Calculated properties

[DD-r²SCAN] monoclinic HfO2 [#14], N_O center, O site surrounded by 3 Hf atoms averaging 2.08 Å away, m_tot(q = +2) = 1 μB, m_tot(q = +1) = 0 μB, q = +2 not in its ground-state configuration (remark: one charge is never the lowest (negative U); the host also self-traps holes; such barriers missed their lab check, and real ones can be far lower): height of the crossing point above the initial-state minimum in the configuration coordinate diagram, hole capture at q = +1 = 0.10 eV, Marcus-theory energy barrier to hole capture, initial charge +1 = 0.08 eV
[HISS] diamond cubic Si [Fd-3m], Sb on Si's site next to a vacancy of Si, net spin 1 μB at charge 0 and 0 μB at charge -1, in a metastable form at charge 0 (remark: the spin is unsure; may be a broken-symmetry spin state; it has rearranged away from the named sites; a lower electronic state was found; one vibration describes it poorly; the carrier changes its orbital on the way; such barriers missed their lab check, and real ones can be far lower): classical electron-capture energy barrier from the crossing of the configuration-coordinate curves, initial charge 0 = 0.26 eV, Marcus barrier for conduction-band electron capture by the 0 charge state = 0.06 eV
[HSE06] β-Si3N4 [P63/m], Pd on Si's site, net spin 1 μB at charge -3 and 0 μB at charge -4 (remark: an unsure charge correction; such barriers missed their lab check, and real ones can be far lower): classical electron-capture energy barrier from the crossing of the configuration-coordinate curves, initial charge -3 = 0.00 eV, Marcus barrier for conduction-band electron capture by the -3 charge state = 0.00 eV
[HSE06] wurtzite GaN [#186], Ru_Ga center, spin-polarized, total moment 1 μB at charge state 0 and 2 μB at charge state -1, not the lowest-energy structure but a metastable one at charge state -1 (remark: the carrier changes its orbital on the way; from an extrapolated curve; such barriers missed their lab check, and real ones can be far lower): height of the crossing point above the initial-state minimum in the configuration coordinate diagram, hole capture at q = -1 = 2.04 eV